Calculated properties

HfSnSe$_4$ (hafnium tin selenide) (P2/m)
functional: HLE17
near-Fermi-level density of states (DOS, window half-width ≈ 0.4 eV): 0.247 states/eV per atom

Ga2Al4N5P (P3m1), +2.25% biaxial strain in the (11-20) plane
functional: HSEsol+SOC
near-Fermi-level density of states (DOS, window half-width ≈ 0.4 eV): 0.036 states/eV per atom
E(ε) − E(0): 12.99 meV per atom
average in-plane stress (tensile positive): 7.845 GPa